Computed values

Task: estimate the MS-B86bl result for LaYN2 [P4/mmm, tetragonal].
Answer: ΔE_mix vs. Fm-3m LaN and Fm-3m YN 82.01 meV per atom

Task: estimate the HSE result for the neutral V_Zr defect in Mg3Zr2Ga3 [Pmmm, orthorhombic] (supercell of 32 atoms).
Answer: density of electronic states g(E) within roughly 0.4 eV on either side of the Fermi level 0.281 states/eV per atom

Q: What does GGA-PBEsol give for the (11-20) facet of CoPd [P-6m2, hexagonal] (film 5.3 angstroms in thickness) (remark: doubtful)?
A: The spin polarization near EF is -74.42 %.

Task: estimate the GGA-PBEsol result for the (100) surface of Ag3AsS4 [Pmn21] (15.5 Å film).
Answer: valence band maximum below the vacuum level 5.64 eV

Task: estimate the HSEsol result for a (001)-oriented film of Sc6Ag5Sn (thickness ≈ 7 Å, indexed as {110} in the underlying cubic cell, Mg substituted for the outermost Ag).
Answer: calculated electronic band gap 0.00 eV

Q: What does GGA-PBEsol give for the (11-20) facet of Ti4GeC2Bi [P-6m2, hexagonal] (film 7.9 angstroms in thickness)?
A: The E_surf is 1.96 J m-2.

Task: estimate the DFT-LDA result for a two-dimensional crystal of ScTeSe4 [C2/m, monoclinic] (2-layer slab).
Answer: workfunction 6.18 eV

Task: estimate the PET-OMAD-S+D3(BJ) (machine-learned potential) result for the (100) surface of Hg2SeTe [Pmn21] (9.0 Å film).
Answer: E_surf 0.37 J m-2

Task: estimate the DFT-LDA result for the Zr_Ca defect in CaCu2O3 [Pmmn, orthorhombic] (site fraction 1/8) (remark: doubtful: it includes the strain energy of another functional's geometry).
Answer: energy of substitution -2.06 eV

Task: estimate the r²SCAN result for the neutral Ni_Al defect in LaNi2Al3 [P6/mmm, hexagonal] (36-atom host supercell, chemical potentials taken from the elemental phases).
Answer: formation energy 0.80 eV

Q: What does HISS give for the Fe_Co defect in CoTe [P4/nmm, tetragonal] (site fraction 1/16)?
A: The total magnetization of the cell is 33 μB and the largest atomic spin magnetic moment is 3.336 μB.

Q: What does HSE06+BSE give for the (1 1 0) facet of ZrNH [F-43m, cubic] (film 3.5 angstroms in thickness)?
A: The binding energy of the lowest Q = 0 exciton is 1.313 eV and the lowest dipole-allowed exciton energy is 2.476 eV.

Task: estimate the r²SCAN result for the neutral O_i defect in Ta3S2 [I4/mmm, tetragonal] (supercell of 25 atoms).
Answer: density of electronic states g(E) within roughly 0.4 eV on either side of the Fermi level 0.524 states/eV per atom

Q: What does r²SCAN+SOC give for the Nb_Y defect in AlB2-type YB2 (site fraction 1/18)?
A: The density of electronic states g(E) within roughly 0.4 eV on either side of the Fermi level is 0.283 states/eV per atom.

Task: estimate the r²SCAN+SOC result for the (001) surface of Pb8Te [I4/mmm] (5.0 Å film).
Answer: calculated electronic band gap 0.00 eV

Task: estimate the rVV10 result for In15Ga9Te12As2Se10 [Cm, monoclinic] (dopants on mutually distant sites) (remark: doubtful).
Answer: total magnetization of the cell 0.411 μB and largest atomic spin magnetic moment 0.038 μB

Task: estimate the GGA-PBEsol result for the Ru_Si defect in ZnSiO3 ilmenite (site fraction 1/8).
Answer: total magnetization of the cell 2 μB and largest atomic spin magnetic moment 1.167 μB

Task: estimate the GGA-PBEsol result for the Fe_Cu defect (site 2 of 2) in BaSrCu [P1, triclinic] (site fraction 1/12).
Answer: lattice parameter a 4.304 angstrom, lattice parameter b 7.442 angstrom, unit cell dimension c 8.056 angstrom, average nearest-neighbor distance at the 2-coordinate dopant site 2.374 angstrom and relative change in mean atomic volume -0.084 %

Q: What does GGA-PBEsol give for Cd3ZnS3Te [Pm]?
A: The B0 is 59 GPa.

Task: estimate the GGA-PBEsol result for Na2BaSiSe4 [I-42m, tetragonal].
Answer: lowest zone-centre optic mode frequency (negative when imaginary) 56.33 cm-1

Task: estimate the r²SCAN result for TiP4 [C2/c, monoclinic].
Answer: density of electronic states g(E) within roughly 0.4 eV on either side of the Fermi level 0.503 states/eV per atom

Q: What does r²SCAN+rVV10 give for the (1 1 0) facet of Ti3Co5Al2 [P4/mmm, tetragonal] (film 4.1 angstroms in thickness) (remark: doubtful: it includes the strain energy of another functional's geometry)?
A: The E_surf is 2.49 J m-2.

Task: estimate the GGA-PBEsol result for the neutral B_i defect in Ba3Ti2InO9 [P-3m1, trigonal] (30-atom host supercell, chemical potentials taken from the elemental phases).
Answer: formation energy -2.67 eV

Q: What does GGA-PBEsol give for the (1 0 0) facet of EuNiGe3 [I4mm, tetragonal] (film 4.3 angstroms in thickness)?
A: The avg. NN distance rNN is 2.508 angstrom, the film thickness t from the outermost nuclear positions is 2.752 angstrom and the shortest interatomic distance is 2.339 angstrom.